When a silicon substitutional on phosphorus in tetragonal ordered In0.5Al0.5P0.5As0.5 (space group #115) (1/8 substitution) is calculated with DFT (r2SCAN), the unit cell dimension a is 4.078 Å, the c-axis length is 11.72 Å, the average nearest-neighbor distance at the 4-coordinate dopant site is 2.515 Å and the relative change in volume per atom is 0.673 %.

When an arsenic substitutional on sulfur (site 5 of 6) in trigonal ZrNbSnS6 (space group #156) (1/24 substitution) is calculated with r2SCAN+D3(BJ), the unit cell dimension a is 3.571 Å, the c-axis length is 17.66 Å, the average nearest-neighbor distance at the 3-coordinate dopant site is 2.664 Å and the relative change in volume per atom is 0.424 %.

We ran DFT-PBEsol on a tellurium substitutional on sulfur (2-fold site) in monoclinic RbFeS2 (space group #12) (1/20 substitution) and found that its unit cell dimension a is 8.542 Å, its cell length b is 11.43 Å, its c-axis length is 5.186 Å, its average nearest-neighbor distance at the 2-coordinate dopant site is 2.501 Å and its relative change in volume per atom is 1.906 %.

When orthorhombic ordered Mg0.5Zn1.5SnO4 (space group #44) is calculated with DFT (r2SCAN), the unit cell dimension a is 6.019 Å, the cell length b is 6.229 Å and the c-axis length is 8.681 Å.